DFT results

We ran PBEsol on ordered Cd0.75Zn0.25Se [P3m1] and found that its lattice parameter a is 4.214 angstrom, its c-axis length is 13.90 angstrom, its calculated density is 5.583 g/cc, its ⟨d_NN⟩ is 2.562 angstrom and its minimum atomic pair distance r_min is 2.444 angstrom.